Computed values

tetragonal CdMg2SeTe2 in I-4m2, No. 119 by TASK => hole mass (harmonic mean over directions) 0.503 m_e
cubic LiZrRhSi in F-43m, No. 216 by MS2 => hole mass (harmonic mean over directions) 0.938 m_e
tetragonal CaAcGaO4 in I4mm, No. 107 by TASK (remark: doubtful) => hole mass (harmonic mean over directions) 3.526 m_e
CuScSe2 in I-42d by DFT (r2SCAN) (remark: doubtful) => hole mass (harmonic mean over directions) 1.640 m_e
trigonal SrCd2F6 in P-31m, No. 162 by WC => hole mass (harmonic mean over directions) 3.583 m_e, shear modulus (Hill average) 21.55 GPa, Young's modulus (Hill average) 58.47 GPa, elastic constant C11 110.9 GPa, elastic constant C12 70.13 GPa, elastic constant C13 59.79 GPa
Cs2Au2Te5Se in C2 by DFT (PBEsol) => hole mass (harmonic mean over directions) 0.336 m_e, shear modulus (Hill average) 7.06 GPa, Young's modulus (Hill average) 18.61 GPa, highest zone-centre vibration of the computed cell 186.9 cm⁻¹, energy of mixing from CsAuSe3 and CsAuTe3 in the C2/c structure 5.428 meV/atom, Poisson's ratio (Hill average) 0.318
rhombohedral TiSi3C4 in R3m, No. 160 by DFT (PBEsol) => hole mass (harmonic mean over directions) 0.732 m_e, shear modulus (Hill average) 85.19 GPa, Young's modulus (Hill average) 224.5 GPa, elastic constant C11 413.3 GPa, elastic constant C12 114.0 GPa
orthorhombic LiMgTlO3 in Imm2, No. 44 by DFT (PBEsol) (remark: doubtful) => hole mass (harmonic mean over directions) 1.765 m_e
tetragonal Ca4BiTeSBr in I-4m2, No. 119 by r2SCAN+D3(BJ) (remark: doubtful) => hole mass (harmonic mean over directions) 0.712 m_e
monoclinic Na2H2SSe in Pm, No. 6 by optB88-vdW (remark: doubtful) => hole mass (harmonic mean over directions) 0.755 m_e
monoclinic Na2LuScSeS3 in Pm, No. 6 by r2SCAN+SOC => hole mass (harmonic mean over directions) 0.499 m_e
CsSnAlF6 in P1 by AM05 (remark: doubtful) => hole mass (harmonic mean over directions) 2.121 m_e